First-principles data

Compound & System & Functional & Remark & Direct non-radiative multiphonon capture cross-section for holes at room temperature, defect initially in charge state +1 [cm²] \\
\hline
monoclinic HfO$_2$ & hafnium-site rhodium, M$_{tot}$ = 3 μ_B at q = +2, M$_{tot}$ = 2 μ_B at q = +1 & r²SCAN + one-dimensional multiphonon theory with HSE06 coupling & the same atoms are lower as another defect; the spin is unsure; one charge would lose its carrier to a band; the host also self-traps holes; such values missed their lab check badly, and real capture can be far faster & 1.1e-22 \\